Q: What does derived from the RPA on the spins' coupling (on r²SCAN+U's orbitals) give for Cs2NiFeO4 in C2?
A: The lead of the best antiparallel order over parallel spins by the RPA is 353 meV per magnetic atom.

Task: estimate the derived from the RPA on the spins' coupling (on r²SCAN+U's orbitals) result for orthorhombic Mg5V3O8 in Cmcm.
Answer: lead of the best antiparallel order over parallel spins by the RPA 215 meV per magnetic atom

Task: estimate the derived from the RPA on the spins' coupling (on r²SCAN+U's orbitals) result for orthorhombic (H3O)Fe(AsF6)2F in Pnma.
Answer: lead of the best antiparallel order over parallel spins by the RPA 15 meV per magnetic atom